Simulation summary

| Crystal | Symmetry | System | Theory | Result |
|---|---|---|---|---|
| FeSi-type TcSi | - | - | DFT-r2SCAN | net magnetization 0.00 μ_B/atom |
| marshite (cuprous iodide) | - | gap: HSE06, wavelength: 589, thickness: 500 | r2SCAN+rVV10 | theoretical Kane energy EP of the lowest direct interband transition 5.02 eV |
| Ag1 Cu1 Mg1 Si1 Te4 | I-4, No. 82 | - | derived from AMSET without the carriers' screening of phonons (r2SCAN's bands fitted to HSE06's, with spin-orbit coupling), and from the phonons' Boltzmann equation (r2SCAN+rVV10) | maximum p-type thermoelectric figure of merit at 600 K (κL scaled from 300 K) 0.78 |
| spinel iron(II) orthogermanate | - | - | r2SCAN+U | min. optical phonon freq. 147 cm-1 |
| Hf2 Pd1 | I4/mcm, No. 140 | (1 1 0) surface plane | DFT-r2SCAN | surface energy per unit area 2.02 J/m2 |
| Ni5 Ta1 Zn2 | I4/mmm, No. 139 | - | DFT-PBEsol | incompressibility 203 GPa |
| Al2 Ge1 N4 Zn1 | Pmn21, No. 31 | - | r2SCAN+rVV10 | orientationally averaged coefficient of linear thermal expansion αL at 300 K from fully quasiharmonic r²SCAN calculations 3.8 10⁻⁶/K; r²SCAN fraction of the positive part of CTE(300 K) compensated by modes with γi < 0 0.00 %; minimum eigenvalue of the thermal expansion tensor at T = 300 K calculated with r2SCAN 3.2 10⁻⁶/K; maximum coefficient of linear thermal expansion in any direction at 300 K (r2SCAN) 4.5 10⁻⁶/K; coefficient of linear thermal expansion α along the lowest-expansion axis (300 K, vdW-corrected r²SCAN) 3.2 10⁻⁶/K |
| Al9 Ni4 Sc11 | Cmmm, No. 65 | - | DFT-r2SCAN | incompressibility 92 GPa |